Simulation summary

r²SCAN run on Cu on an Ir site at the metastable structure of the coincident-site interface of IrAl(110) with α-quartz SiO2(0001) (O termination), energetically preferred site, 1.27 nm² of interface per solute atom, 10:6 surface cells matched at 0°, mismatch strain of 1.4% and -0.6% taken up by SiO2 (remark: an idealized interface, with no sites tried inside the SiO2; the partner has distorted; the clean interface may be only metastable; the host has moments that may be an artifact) finished: distance between the copper solute and its closest iridium neighbor = 2.56 Å, distance between the copper solute and its closest aluminum neighbor = 2.77 Å, distance between the copper solute and its closest oxygen neighbor = 3.54 Å, atoms-in-molecules (AIM) charge of the Cu solute atom = 0.17 e, V_Vor(Cu solute) = 17.7 Å^3